Computed values

1. amorphous oxide of In and Ga in the atomic ratio 1:5, O atom (of a hydroxyl; neighbours Ga at 1.87 Å (which has 4 O), Ga at 2.29 Å (5 O); H at 0.969 Å; 0.97 Å from the defect) at interstitial H (charge -1; as a hydroxyl; nearest metals Ga at 2.4 Å, Ga at 2.6 Å, Ga at 2.7 Å, Ga at 2.7 Å and Ga at 2.8 Å): LAK ΔSCF on r2SCAN geometries (remark: a learned potential made the glass; metals trap two of the electrons, and in HSE06 such forms are almost never as stable as charge +1; without the cell's charged background, about 0.2 eV higher per unit of positive charge) O 1s core-level shift (CLS) from the mean O binding energy in the pristine film 1.29 eV